BaSrIrH5 (space group No. 44) by DFT-HSE06 -> calculated smallest valence-to-conduction band separation at the same k-point 1.16 eV
NaCuF3 (space group No. 62) by DFT-r2SCAN -> calculated smallest valence-to-conduction band separation at the same k-point 1.33 eV
PdBrCl (space group P-1) by r²SCAN+rVV10 -> calculated band gap 0.72 eV
NaBeAsO4 (space group No. 7) by DFT-r2SCAN -> crystallographic density D_x 3.35 g/cm3, formation energy ΔE_cp relative to the most competing phases 8 meV per atom, cohesive energy of the solid 4.81 eV atom⁻¹